Simulation summary

formula	symmetry	functional	remark	formation energy from the elements [eV/atom]
tetragonal Hg2CdMgTe4	P-42m	PET-OMAD-S+D3(BJ) (machine-learned potential)	-	-0.27
monoclinic Ga2Ag2GeO6	C2/m	SCAN	-	-1.50
Mg2RuH6	Fm-3m	HSE06	doubtful: it includes the strain energy of another functional's geometry	-0.44
monoclinic Cd2Ge2AsP3	C2	r2SCAN	-	-0.16
orthorhombic Pb3TeO4I2	Amm2	MS-B86bl	-	-0.91
tetragonal In3Ni2Co	P4/mmm	PET-OMat-S (machine-learned potential)	-	-0.01
monoclinic AgSbS	C2/m	r2SCAN+D4+SOC	-	-0.09
Pb2GaNbO6	P4/mmm	optB88-vdW	doubtful: it includes the strain energy of another functional's geometry	-2.09
Zn2HgSTe2	Imm2	HSE06	-	-0.50
rhombohedral AlMgBa2BO6	R3m	SevenNet-l3i5+D3(BJ) (machine-learned potential)	-	-2.76
orthorhombic NbTiGe	Pmm2	HSE06	doubtful: it includes the strain energy of another functional's geometry	-0.61
tetragonal CoRhYP2	I-4m2	r2SCAN	not the ground state	-1.10
YGaTe3	Cmc21	r2SCAN+D3(BJ)-ATM	-	-1.01
tetragonal Al2NbCu	P4/mmm	LAK	-	-0.40
2H-CuAlO2	P63/mmc	LAK	doubtful: it includes the strain energy of another functional's geometry	-2.37
rhombohedral Ga4HgSb4S	R3m	PET-OMat-S (machine-learned potential)	-	-0.17